## Ag3TlGa2Te6 [I-4]
PBEsol results
lowest optical-branch frequency at the BZ center (negative for an imaginary mode): 25.12 cm^-1

## rhombohedral SnSbAs$_2$ [R3m, #160]
r²SCAN+rVV10 results
lowest optical-branch frequency at the BZ center (negative for an imaginary mode): 32.19 cm^-1

## paraelectric thiourea (CH$_4$N$_2$S)
rVV10 results
lowest optical-branch frequency at the BZ center (negative for an imaginary mode): -34.68 cm^-1

## tetragonal Ir$_4$ZnGa$_3$ [P4/mmm, #123]
PET-MAD-S 1.6 (machine-learned potential) results
lowest optical-branch frequency at the BZ center (negative for an imaginary mode): 86.66 cm^-1

## hexagonal Pt$_6$HfGe$_4$ [P$\bar{6}$m2, #187]
PET-OMat-S (machine-learned potential) results
lowest optical-branch frequency at the BZ center (negative for an imaginary mode): 33.74 cm^-1

## tetragonal Ti$_3$Co$_4$ [I4/mmm, #139]
PET-OMat-S (machine-learned potential) results
lowest optical-branch frequency at the BZ center (negative for an imaginary mode): 96.65 cm^-1

## tetragonal Co$_2$TaSi$_2$ [I4/mmm, #139]
PET-OMat-S (machine-learned potential) results
lowest optical-branch frequency at the BZ center (negative for an imaginary mode): 117.5 cm^-1

## TaPt7 [I4/mmm]
PET-OMat-S (machine-learned potential) results
lowest optical-branch frequency at the BZ center (negative for an imaginary mode): 78.60 cm^-1

## tetragonal CaHgGe [P4/nmm, #129]
PET-MAD-S 1.6 (machine-learned potential) results
lowest optical-branch frequency at the BZ center (negative for an imaginary mode): 63.30 cm^-1

## Ba5As2OTe [P4/mmm]
PBEsol results
remark: doubtful: two programs disagree under PBEsol
lowest optical-branch frequency at the BZ center (negative for an imaginary mode): -50.40 cm^-1

## orthorhombic La$_2$YBiO$_4$Te$_2$ [Amm2, #38]
r2SCAN results
lowest optical-branch frequency at the BZ center (negative for an imaginary mode): 59.34 cm^-1

## hexagonal ScP [P6$_3$/mmc, #194]
PET-OMat-S (machine-learned potential) results
lowest optical-branch frequency at the BZ center (negative for an imaginary mode): 149.6 cm^-1

## tetragonal Ta$_2$Co$_2$Al [P4/mbm, #127]
PBEsol results
lowest optical-branch frequency at the BZ center (negative for an imaginary mode): 79.47 cm^-1

## cubic Si$_3$As$_4$ [P$\bar{4}$3m, #215], ε_[111] = -4.5%, uniaxial
PBEsol results
lowest optical-branch frequency at the BZ center (negative for an imaginary mode): 85.95 cm^-1

## Au2GaTe3 [Cc]
MACE-MPA-0 (machine-learned potential) results
lowest optical-branch frequency at the BZ center (negative for an imaginary mode): 22.89 cm^-1

## tetragonal Ba$_2$Ni$_2$Pd$_2$Sb$_3$ [I$\bar{4}$m2, #119]
PBEsol results
lowest optical-branch frequency at the BZ center (negative for an imaginary mode): 50.27 cm^-1